| formula | space group | functional | enthalpy of formation [eV atom⁻¹] |
|---|---|---|---|
| AuCrGeTe5 | Pm | r2SCAN+rVV10 | -0.18 |
| MgBe4C2HF | P63mc | r2SCAN meta-GGA | -0.61 |
| paracelsian-type SrGa2Si2O8 | - | r2SCAN meta-GGA | -2.78 |
| Ca3As2 | Pnma | r2SCAN meta-GGA | -1.35 |
| Ca3SiSe5 | P-1 | r2SCAN meta-GGA | -1.62 |
| Zr2Zn2Sn | P-62m | r2SCAN meta-GGA | -0.44 |
| Hf2Te5 | P21/m | r2SCAN meta-GGA | -0.83 |
| Bi2SnS5 | C2/m | r2SCAN+rVV10 | -0.46 |
| Cu2Mo2O5 | R-3m | r2SCAN meta-GGA | -1.35 |
| NiVTeS3 | P3 | r2SCAN+rVV10 | -0.63 |
| BaCrNb4O8 | P4/m | r2SCAN meta-GGA | -2.65 |
| Co4Ni | I4/m | r2SCAN meta-GGA | 0.01 |
| Au4ZnGa7 | P-43m | r2SCAN meta-GGA | -0.22 |
| SrAg2F4 | I4/mmm | r2SCAN meta-GGA | -2.45 |
| MoMn3C | Pm-3m | r2SCAN meta-GGA | 0.16 |
| CaMgGe2 | Cmmm | r2SCAN meta-GGA | -0.44 |